Calculated properties

Crystal  Space group  System  Functional  Result
Ti7C3N4  #107  +2% isotropic strain within the (001) plane  PET-OMat-S (machine-learned potential)  energy relative to the unstrained cell 12.91 meV/atom; mean in-plane stress, positive in tension 10.02 GPa
Ga3YN4  #8  -  PBEsol  mean electron mass 0.16 electron masses